First-principles data

Formula, Case, Method, Remark, out-of-plane IR intensity per cell [km/mol]
hydroxylated (101) face of α-cristobalite SiO2 with 4.9 OH nm⁻² present as single silanols, "band of the Si-O stretch of OH bonded to Si (mixed with the motion of the slab's own bonds; bend of OH bonded to Si; 5 modes per cell) at the reacting site before the step Hf-O-H* + TiCl4 → Hf-O-TiCl3* + HCl (earlier: HfCl4 binds at O-H and loses Cl as HCl, then H2O replaces the grafted group's Cl with OH, releasing HCl (three times)), cell area 1.6 nm²", rev-vdW-DF2, not checked against measurements, 320